Simulation summary

Ba4BiAsSb2O12 [I4/mmm] by PBE+D3(BJ) (remark: doubtful: it includes the strain energy of another functional's geometry) → alloy formation enthalpy from the P4/mmm parent compounds Ba$_2$BiSbO$_6$ and Ba$_2$AsSbO$_6$ -36.74 meV/atom